Q: What does r²SCAN give for an O vacancy with added F near the interface of orthorhombic Hf0.5Zr0.5O2(100) on amorphous Al2O3 (z = 0.0 Å into amorphous Al2O3, with z = 0 at interface 1) (remark: one site in one model; not checked against measurements)?
A: The binding energy (positive if bound) relative to interstitial F 6.0 Å into the orthorhombic Hf0.5Zr0.5O2 (Fermi level at the CBM of orthorhombic Hf0.5Zr0.5O2) is 1.30 eV.